Computed values

According to r²SCAN, Mg4PtSn intermetallic (C2/c) has a plasma frequency of 3.68 eV, a rms Fermi velocity of 5.85 ×10⁵ m/s, a resistivity times mean free path of 23.2 ×10⁻¹⁶ Ω m², a lowest plasma frequency of 3.23 eV, a highest plasma frequency of 4.12 eV and a resistivity times mean free path along best axis of 19.7 ×10⁻¹⁶ Ω m².